DFT results

crystal	space group	theory	remark	result
wurtzite CdSe	P63mc	PBEsol	without LO-TO splitting	highest Γ-point phonon frequency 185 cm⁻¹
Ta3Nb	Fm-3m	PET-OMAD-S (machine-learned potential)	-	atomic volume 17.6 Å^3/atom